Computed values

Mg<sub>2</sub>HgZnSe<sub>4</sub> [#121], Vac<sub>Zn</sub> | HSE06 (remark: further charges may be stable) | charge-state transition level (0/2+) referenced to the VBM 0.65 eV | charge-state transition level (0/2+) under the CBM 1.48 eV | charge-state transition level (2-/0) referenced to the VBM 1.15 eV | charge-state transition level (2-/0) under the CBM 0.98 eV
bismuth tetrathiophosphate (BiPS<sub>4</sub>) [#73], Cl<sub>S</sub>, Wyckoff site 16f, x = 0.1, y = 0.11, z = 0.5, optimal growth conditions for forming this defect | r2SCAN+rVV10 with HSE06 band edges | defect formation enthalpy with the Fermi energy at midgap 0.17 eV